Calculated properties

At the DFT (r2SCAN) level, Cs2Ag2HfSe4 (No. 21) shows an incompressibility of 23 GPa.

According to DFT (PBEsol), Fe3Cd2B2 (Cmmm) (on the lattice of Fe3Al2B2) has a magnetization M of 0.60 μB per atom.

At the DFT (PBEsol) level, CoCuAuAgSn4 (No. 8) shows a calculated density of 9.561 g/cm3, an average nearest-neighbor distance of 2.581 Å, an a of 12.82 Å, a length of lattice vector b of 4.107 Å, a unit-cell parameter c of 7.184 Å and an interaxial angle β in the conventional cell of 124.0 °.

According to SevenNet-0 (machine-learned potential), PbAl2ZrO6 (No. 155) has an atomic volume of 10.7 Å³/atom.